Formula & Theory & Position of the strongest infrared absorption band [cm^-1] & Intensity of the strongest IR band [km/mol] & Infrared intensity sum [km/mol] & Highest polar longitudinal optical phonon frequency [cm^-1] \\
\hline
swedenborgite Be$_{4}$NaO$_{7}$Sb & r2SCAN & 729 & 4361 & 10331 & 1005 \\